* gas-phase ion-pair formation e⁻ + Hnacnac → CH3NC(CH3)CHC(CH3)NH⁺ (rearranged) + CH3⁻ + e⁻, parent molecule: N,N'-dimethyl-2,4-pentanediimine (enamine): ωB97M-V//ωB97X-D3(BJ) (remark: not checked against measurements) thermochemical threshold energy at 0 K 7.74 eV
* dissociative electron attachment to gas-phase SnCl2(OH2) giving SnCl(OH2)⁻ (a weakly bound complex of fragments) + Cl: PBE0-D3(BJ)//ωB97X-D3(BJ) (remark: not checked against measurements) thermochemical threshold energy at 0 K 2.75 eV
* dissociative electron capture by gaseous VO2Br to give VO2⁻ and atomic bromine: ωB97M-V//ωB97X-D3(BJ) (remark: not checked against measurements; unsure, as CCSD(T) disagrees; the double hybrid and the other functionals disagree) thermochemical threshold energy at 0 K 1.45 eV
* the gas-phase dissociative ionization e⁻ + SeO2Br → SeO2 + Br⁺ + 2 e⁻: r2SCAN-D4//ωB97X-D3(BJ) (remark: not checked against measurements) thermochemical threshold energy at 0 K 12.36 eV
* dissociative electron capture by gaseous MoSF3 to give MoSF2⁻ and atomic fluorine: ωB97M-V//ωB97X-D3(BJ) (remark: not checked against measurements) thermochemical threshold energy at 0 K 2.36 eV
* gas-phase dissociative ionization e⁻ + GeCl3(OEt) → GeCl2(OEt)⁺ + Cl + 2 e⁻: r2SCAN-D4//ωB97X-D3(BJ) (remark: not checked against measurements) thermochemical threshold energy at 0 K 11.77 eV
* dissociative electron ionisation of an isolated SF5Cl molecule into SF4Cl⁺, atomic fluorine and 2 outgoing electrons: PBE0-D3(BJ)//ωB97X-D3(BJ) (remark: not checked against measurements) thermochemical threshold energy at 0 K 13.14 eV
* the gas-phase dissociative electron attachment e⁻ + ScH3 → ScH2 + H⁻: ωB97M-V//ωB97X-D3(BJ) (remark: not checked against measurements) thermochemical threshold energy at 0 K 2.22 eV
* polar dissociation of an isolated RuFCl molecule to RuF⁺ and Cl⁻ by electron impact: PBE0-D3(BJ)//ωB97X-D3(BJ) (remark: not checked against measurements) thermochemical threshold energy at 0 K 9.00 eV
* polar dissociation of an isolated POF3 molecule to POF2⁺ and F⁻ by electron impact: B2GP-PLYP-D3(BJ)//ωB97X-D3(BJ) (remark: not checked against measurements) thermochemical threshold energy at 0 K 12.65 eV
* WFCl + Cl⁻ channel of DEA to gaseous WFCl2: B2GP-PLYP-D3(BJ)//ωB97X-D3(BJ) (remark: not checked against measurements; includes a large, rough spin-orbit shift; a ground state's spin is unsure) thermochemical threshold energy at 0 K 0.68 eV
* gas-phase dissociative electron attachment e⁻ + TeHMe → TeMe⁻ + H: ωB97M-V//ωB97X-D3(BJ) (remark: not checked against measurements) thermochemical threshold energy at 0 K 1.03 eV
* polar dissociation of an isolated RuOBr2 molecule to RuOBr⁺ and Br⁻ by electron impact: ωB97M-V//ωB97X-D3(BJ) (remark: not checked against measurements; a ground state's spin is unsure) thermochemical threshold energy at 0 K 8.62 eV
* the gas-phase dissociative electron attachment e⁻ + SiH3(CF3) → SiH2(CF3) + H⁻: B2GP-PLYP-D3(BJ)//ωB97X-D3(BJ) (remark: not checked against measurements) thermochemical threshold energy at 0 K 3.37 eV
* gas-phase electron-impact dissociative ionization RhF5 + e⁻ → F⁺ + RhF4 + 2e⁻: ωB97M-V//ωB97X-D3(BJ) (remark: not checked against measurements) thermochemical threshold energy at 0 K 18.81 eV
* the gas-phase dissociative ionization e⁻ + TiCp2Me → TiCp2 + CH3⁺ + 2 e⁻: r2SCAN-D4//ωB97X-D3(BJ) (remark: not checked against measurements) thermochemical threshold energy at 0 K 12.22 eV